{"compound": "amorphous InGaZnO4 of low density (4.75 g/cm³)", "system": "O atom (of a hydroxyl; neighbours Zn at 2.03 Å (which has 4 O), Zn at 2.09 Å (4 O), In at 2.15 Å (5 O); H at 0.980 Å; 0.98 Å from the defect) at interstitial H (charge +1; as a hydroxyl; nearest metals Zn at 2.4 Å, In at 2.5 Å, Zn at 2.8 Å, Zn at 2.9 Å and Ga at 3.2 Å)", "method": "r²SCAN with half a core hole", "remark": "such values missed their lab check; a learned potential made the glass; includes a lasting rearrangement of the glass", "shift of the onset of the O K-edge absorption (relative to the same atom without the defect) [eV]": 1.95, "shift of the centroid of the O K-edge absorption (relative to the same atom without the defect) [eV]": 1.21}